First-principles data

With r2SCAN meta-GGA, we obtain for Zr$_{2}$Ge in I4/mcm, no. 140 an electrical resistivity of a square nanowire 8 nm wide at 300 K (r2SCAN, with any SOC correction) of 17.9 μΩ-cm, a Drude relaxation time at 300 K (r2SCAN, with any spin-orbit correction) of 16.5 fs, a phonon-limited resistivity at 77 K from the Ziman formula (r2SCAN, including any spin-orbit correction) of 2.90 μΩ-cm, a bare plasma frequency from the r2SCAN functional, after any correction for spin-orbit effects of 3.73 eV, a phonon-limited TCR at 300 K (r2SCAN, including any SOC correction) of 0.368 % per K and a ρ$_{max}$/ρ$_{min}$ over directions (r2SCAN, SOC-corrected where applicable) of 2.77.
Calculations on β-HfMo2O8 in C2/c (temperature: 300, mass of: Hf, mass: 45.0) with Boltzmann equation in r2SCAN, with Hf's mass set to 45 yield an average lattice thermal conductivity at 300 K (BTE, r2SCAN) with the atomic mass of one element changed of 2.58 W/(m K), a maximum directional κ$_{L}$ at 300 K from the r2SCAN phonon Boltzmann transport equation with one element's mass modified of 3.10 W/(m K), a minimum over directions of the lattice thermal conductivity κ$_{l}$ at 300 K from r2SCAN Boltzmann transport with mass substitution on one element of 2.04 W/(m K), a κ$_{L}$,max/κ$_{L}$,min at 300 K (r²SCAN, BTE, mass of one element modified) of 1.52, a κ$_{lat}$ (avg., isotopically pure, 300 K, r2SCAN-BTE, mass of one element modified) of 2.60 W/(m K) and an average phonon linewidth-to-frequency ratio at 300 K from the r2SCAN Boltzmann transport equation with the mass of one element modified of 2.68 %.